Ga2TeS (No. 166), (10-10) in-plane biaxial strain of -1% / DFT-r2SCAN / volume: 21.6 Å³/atom
potassium bismuth sulfide (K2Bi4S7) (No. 15) / PET-OMAD-S (machine-learned potential) / volume: 28.3 Å³/atom
indium gallium arsenide (InGaAs2) (No. 160) / DFT-PBE / volume: 26.7 Å³/atom
indium gallium aluminum nitride (In2GaAl3N6) (No. 8), (001) in-plane biaxial strain of -0.75% / PET-MAD-S 1.6 (machine-learned potential) / volume: 12.0 Å³/atom
SiCO4 (C2), at 2.5 GPa / DFT-PBEsol / volume: 12.3 Å³/atom
YGe2TaO6 (No. 123) / DFT-PBEsol / volume: 13.9 Å³/atom
lead titanium tin oxide (Pb2TiSnO6) (No. 38) / LDA+U / volume: 12.9 Å³/atom
Ag4SbAs (No. 99) / DFT-PBE / volume: 20.4 Å³/atom